Relaxed structures from a DFT study of C on O's site next to Y on Al's site in Al2O3 (R-3c)

They can include metastable forms, forms that only their symmetry keeps from distorting, and reference structures, such as a clean host or a free molecule. Many lattices were held, and may come from another functional. Learned potentials proposed many of the starting structures, and made any amorphous part.

A supercell with the defect (75 Al, 1 C, 113 O and 1 Y atoms, net moment 2 μB), relaxed in HSE06:
190
Lattice="4.7596 10.9917 -4.3321 7.1393 -9.6178 -4.3321 -11.8989 -1.374 -4.3321" pbc="T T T"
Al 0.002 -0.004 -11.075
Al 0.007 -2.748 -10.583
Al -2.379 1.369 -10.595
Al 2.371 1.379 -10.588
O -3.102 -2.854 -9.752
O -0.728 -1.261 -9.756
O 4.028 -1.25 -9.752
O -3.304 -0.01 -9.775
O 1.453 0.001 -9.755
O 6.207 0.008 -9.752
O -0.732 1.26 -9.756
O -3.106 2.855 -9.767
O -3.106 5.378 -9.751
O -3.097 -5.367 -9.735
O -0.917 -4.116 -9.739
O 1.648 -2.856 -9.743
O 4.016 1.267 -9.746
O 1.646 2.861 -9.748
O -0.925 4.116 -9.743
Al -4.741 -5.465 -8.875
Al 0.001 -5.49 -8.901
Al -2.38 -1.374 -8.916
Al 2.378 -1.371 -8.909
Al 7.138 -1.351 -8.906
Al -4.757 2.731 -8.948
Al -0.002 2.743 -8.905
Al 4.738 2.752 -8.897
Al -2.381 6.861 -8.904
Al -4.773 -0.024 -8.453
Al -4.758 -8.215 -8.398
Al -2.375 -4.115 -8.418
Al 2.385 -4.118 -8.422
Al 0 0.001 -8.43
Al 4.752 0.014 -8.431
Al 9.543 -0.008 -8.417
Al -2.386 4.116 -8.417
Al 2.369 4.121 -8.419
Al -4.762 8.234 -8.425
O -4.063 1.46 -7.66
O -3.852 -9.614 -7.593
O -6.411 -8.358 -7.589
O -1.665 -8.357 -7.581
O -4.02 -6.749 -7.553
O 0.685 -6.737 -7.578
O -6.21 -5.487 -7.562
O -1.47 -5.485 -7.572
O -4.026 -4.23 -7.573
O 0.73 -4.231 -7.581
O 5.519 -4.096 -7.581
O -6.417 -2.638 -7.583
O -1.65 -2.64 -7.582
O 3.107 -2.621 -7.577
O 7.889 -2.605 -7.576
O -3.848 -1.399 -7.612
O 0.92 -1.37 -7.585
O 10.45 -1.378 -7.569
O 5.692 -1.336 -7.581
O -6.421 -0.123 -7.597
O -1.66 -0.132 -7.609
O 3.107 -0.108 -7.588
O 7.88 -0.093 -7.605
O 0.738 1.488 -7.606
O 5.478 1.489 -7.587
O 10.251 1.489 -7.597
O -6.244 2.73 -7.605
O -1.466 2.737 -7.586
O 3.295 2.749 -7.581
O 8.066 2.747 -7.601
O -4.06 4.021 -7.629
O 0.724 4.011 -7.58
O 5.478 4.013 -7.577
O -6.404 5.605 -7.58
O -1.653 5.603 -7.575
O 3.109 5.592 -7.576
O -3.834 6.871 -7.585
O 0.925 6.872 -7.578
O -6.404 8.128 -7.576
O -1.654 8.129 -7.583
O -4.057 9.723 -7.582
O 3.316 -5.462 -7.536
Al -2.422 1.32 -6.778
Al 7.133 1.379 -6.758
Al -7.136 -6.869 -6.736
Al -2.379 -6.867 -6.729
Al 2.311 -6.812 -6.714
Al -4.768 -2.751 -6.743
Al 0.002 -2.748 -6.743
Al 4.762 -2.687 -6.732
Al 9.534 -2.738 -6.728
Al -7.166 1.349 -6.748
Al 2.374 1.375 -6.747
Al -4.75 5.494 -6.735
Al 0.006 5.503 -6.734
Al 4.761 5.491 -6.74
Al -2.414 9.605 -6.746
Al 2.314 -9.607 -6.264
Al -0.027 -5.486 -6.256
Al -7.152 -1.38 -6.267
Al -2.392 -1.394 -6.271
Al 2.381 -1.38 -6.269
Al 7.151 -1.365 -6.258
Al -4.845 2.716 -6.343
Al -0.011 2.75 -6.259
Al 4.75 2.747 -6.262
Al -9.492 2.781 -6.252
Al -2.369 6.89 -6.264
Al 2.397 6.85 -6.256
Al 7.142 6.862 -6.256
Al -4.759 -5.499 -6.24
Al 4.803 -5.435 -6.204
O 4.04 -9.699 -5.487
O 6.394 -8.138 -5.472
O 3.858 -6.886 -5.468
O -3.182 0.071 -5.49
O -0.867 1.327 -5.486
C -3.09 2.836 -5.488
O 1.621 -8.119 -5.38
O -0.934 -6.867 -5.412
O -3.111 -5.607 -5.401
O 1.639 -5.602 -5.408
O -5.489 -4.015 -5.408
O -0.731 -4.014 -5.409
O 4.043 -3.988 -5.396
O -8.06 -2.755 -5.418
O -3.306 -2.756 -5.414
O 1.465 -2.759 -5.426
O 6.228 -2.724 -5.398
O -10.242 -1.495 -5.414
O -5.509 -1.506 -5.428
O -0.721 -1.51 -5.435
O 4.03 -1.477 -5.418
O -7.895 0.103 -5.431
O 1.67 0.106 -5.428
O 6.406 0.114 -5.428
O -10.426 1.388 -5.404
O -5.735 1.353 -5.45
O 3.833 1.376 -5.419
O -7.871 2.64 -5.411
O 1.65 2.638 -5.415
O 6.402 2.63 -5.449
O -5.495 4.236 -5.426
O 4.03 4.231 -5.415
O -0.656 4.29 -5.405
O 1.489 5.513 -5.402
O 6.216 5.486 -5.429
O -3.302 5.564 -5.4
O -0.71 6.788 -5.425
O 4.043 6.752 -5.412
O 6.42 8.344 -5.408
O 1.657 8.354 -5.415
O 3.85 9.589 -5.372
O 6.443 -5.572 -5.335
Al 4.764 -8.244 -4.57
Al -2.381 -4.127 -4.567
Al 2.386 -4.119 -4.568
Al 0.045 -0.052 -4.606
Al -9.525 -0.008 -4.568
Al -4.818 -0.016 -4.612
Al 4.753 0.003 -4.579
Al 2.39 4.121 -4.57
Al 4.775 8.227 -4.556
Al -2.281 4.296 -4.513
Al 2.364 -6.88 -4.085
Al 0.011 -2.762 -4.089
Al -4.761 -2.75 -4.094
Al 4.77 -2.749 -4.084
Al -7.158 1.372 -4.092
Al 2.374 1.374 -4.1
Al 0.054 5.537 -4.082
Al 4.764 5.497 -4.097
Y -2.347 1.416 -3.774
O 3.116 -5.398 -3.264
O 0.816 -1.306 -3.27
O -4.028 -1.246 -3.263
O -6.297 -0.049 -3.274
O 3.301 -0.001 -3.255
O 0.71 1.265 -3.257
O 3.101 2.857 -3.252
O 0.932 -4.132 -3.25
O -1.641 -2.907 -3.241
O 3.126 -2.878 -3.244
O -1.297 -0.273 -3.219
O -4.34 1.273 -3.23
O 0.98 4.167 -3.226
O 3.133 5.397 -3.238
O -1.46 3.172 -3.15
Al -2.384 -1.454 -2.382
Al 2.412 -1.395 -2.41
Al 0.098 2.8 -2.355
Al 0.032 -0.058 -1.921

A supercell with the defect (75 Al, 1 C, 113 O and 1 Y atoms), relaxed in HSE06:
190
Lattice="4.7596 10.9917 -4.3321 7.1393 -9.6178 -4.3321 -11.8989 -1.374 -4.3321" pbc="T T T"
Al 0 -0.001 -11.073
Al -0.001 -2.744 -10.58
Al -2.371 1.38 -10.584
Al 2.383 1.367 -10.596
O -3.09 -5.389 -9.756
O -3.113 -2.861 -9.754
O -3.301 0.002 -9.754
O -0.924 -4.117 -9.741
O 1.646 -2.861 -9.739
O -0.733 -1.258 -9.747
O 4.032 -1.259 -9.737
O 1.458 0.003 -9.746
O 6.212 0.002 -9.735
O -0.723 1.264 -9.74
O 4.031 1.261 -9.744
O -3.096 2.855 -9.737
O 1.666 2.852 -9.74
O -0.878 4.115 -9.73
O -3.06 5.326 -9.607
Al -4.705 -5.536 -8.909
Al -0.003 -5.498 -8.913
Al -2.379 -1.377 -8.915
Al 2.375 -1.371 -8.921
Al 7.134 -1.374 -8.901
Al -4.744 2.719 -8.879
Al 0.02 2.741 -8.898
Al 4.757 2.748 -8.911
Al -2.351 6.867 -8.865
Al -4.746 -8.255 -8.424
Al -2.371 -4.119 -8.43
Al 2.376 -4.124 -8.429
Al -4.736 0 -8.422
Al -0.006 0.007 -8.429
Al 4.762 0.005 -8.423
Al 9.505 0.008 -8.421
Al -2.367 4.116 -8.365
Al 2.377 4.119 -8.427
Al -4.768 8.247 -8.45
O -3.837 -9.616 -7.569
O -6.394 -8.355 -7.568
O -1.641 -8.365 -7.58
O -3.976 -6.786 -7.595
O 0.72 -6.753 -7.585
O -6.084 -5.562 -7.586
O -1.454 -5.499 -7.588
O 3.296 -5.514 -7.609
O -4.003 -4.235 -7.583
O 0.729 -4.223 -7.568
O 5.504 -4.243 -7.617
O -6.415 -2.652 -7.581
O -1.66 -2.631 -7.605
O 3.098 -2.624 -7.591
O 7.865 -2.633 -7.578
O -3.837 -1.384 -7.587
O 0.918 -1.358 -7.595
O 5.667 -1.376 -7.562
O 10.426 -1.369 -7.573
O -6.338 -0.088 -7.565
O -1.661 -0.106 -7.593
O 3.111 -0.104 -7.576
O 7.858 -0.105 -7.577
O -4.018 1.488 -7.582
O 0.739 1.481 -7.572
O 5.498 1.499 -7.591
O 10.237 1.493 -7.574
O -6.214 2.742 -7.574
O -1.447 2.74 -7.571
O 3.317 2.762 -7.591
O 8.057 2.792 -7.576
O -4.036 4 -7.553
O 0.735 4.001 -7.575
O 5.513 4.034 -7.585
O 3.072 5.601 -7.582
O -3.833 6.875 -7.556
O 0.9 6.86 -7.581
O -6.424 8.129 -7.559
O -1.631 8.127 -7.551
O -4.033 9.727 -7.574
O -6.431 5.585 -7.548
O -1.635 5.603 -7.538
Al 2.373 -6.873 -6.77
Al 4.752 -2.78 -6.766
Al -0.029 -2.718 -6.763
Al 4.725 5.513 -6.76
Al -7.041 -6.863 -6.671
Al -2.36 -6.89 -6.744
Al -4.763 -2.762 -6.736
Al 9.516 -2.747 -6.739
Al -7.128 1.37 -6.742
Al -2.377 1.369 -6.735
Al 2.398 1.391 -6.742
Al 7.141 1.386 -6.739
Al -4.765 5.503 -6.73
Al 0.005 5.489 -6.728
Al -2.384 9.613 -6.739
Al 2.369 -9.618 -6.254
Al -4.719 -5.5 -6.262
Al -0.029 -5.491 -6.277
Al 4.782 -5.522 -6.292
Al -2.412 -1.372 -6.273
Al 7.138 -1.376 -6.259
Al 2.379 -1.344 -6.294
Al -9.508 2.741 -6.266
Al 0.004 2.743 -6.256
Al 4.774 2.765 -6.266
Al 2.363 6.88 -6.255
Al -7.111 -1.35 -6.233
Al -4.762 2.752 -6.244
Al -2.376 6.87 -6.241
Al 7.135 6.822 -6.004
O 4.041 -4.047 -5.56
O -0.781 -1.483 -5.457
O 3.852 1.395 -5.455
O 4.011 -9.717 -5.398
O 1.646 -8.122 -5.423
O 6.405 -8.13 -5.409
O -0.916 -6.867 -5.419
O 3.83 -6.858 -5.406
O -3.099 -5.621 -5.419
O 1.644 -5.615 -5.432
O 6.43 -5.621 -5.428
O -5.477 -4.025 -5.413
O -0.773 -4.006 -5.445
O -3.316 -2.752 -5.42
O 6.237 -2.775 -5.421
O 1.41 -2.686 -5.444
O -10.282 -1.482 -5.383
O -5.475 -1.486 -5.406
O 3.988 -1.502 -5.351
O -7.856 0.123 -5.406
O -3.123 0.117 -5.424
O 1.653 0.101 -5.382
O 6.414 0.11 -5.418
O -10.43 1.364 -5.426
O -5.677 1.381 -5.402
O -0.928 1.375 -5.419
O -7.864 2.638 -5.419
O -3.106 2.637 -5.415
O 1.658 2.642 -5.418
O 6.42 2.636 -5.419
O -5.493 4.236 -5.405
O -0.72 4.224 -5.418
O 4.028 4.241 -5.425
O 6.209 5.448 -5.39
O -3.306 5.498 -5.408
O 1.454 5.5 -5.412
O -0.727 6.759 -5.398
O 4.012 6.755 -5.402
O 1.636 8.362 -5.408
O 3.81 9.618 -5.402
O -7.988 -2.736 -5.344
O 6.373 8.283 -5.283
Al 2.301 -4.083 -4.77
Al 4.761 -8.235 -4.565
Al -2.42 -4.136 -4.572
Al -9.522 -0.018 -4.58
Al -4.761 0.002 -4.568
Al -0.054 -0.007 -4.578
Al 4.781 0.031 -4.574
Al -2.373 4.127 -4.586
Al 2.384 4.137 -4.576
Al 4.719 8.24 -4.536
Al 2.374 -6.868 -4.134
Al -0.122 -2.787 -4.114
Al 4.874 -2.847 -4.125
Al -4.76 -2.744 -4.084
Al -7.142 1.371 -4.094
Al -2.401 1.388 -4.092
Al 2.382 1.422 -4.106
Al 0.008 5.495 -4.094
Al 4.751 5.485 -4.081
O 0.788 -4.142 -3.299
O -1.728 -2.866 -3.252
O 0.472 -1.27 -3.299
O 3.436 0.198 -3.285
O 0.731 1.25 -3.25
O -4.045 1.267 -3.25
O -1.648 2.858 -3.251
O 3.12 2.89 -3.26
O 0.928 4.117 -3.254
O 3.104 5.391 -3.251
O 3.264 -5.217 -3.22
C 3.275 -3.547 -3.236
O -4.042 -1.255 -3.242
O -6.22 -0.001 -3.244
O -1.523 0.043 -3.236
Y 2.475 -1.607 -2.744
Al -2.396 -1.356 -2.403
Al 0.012 2.737 -2.408
Al -0.01 -0.005 -1.911
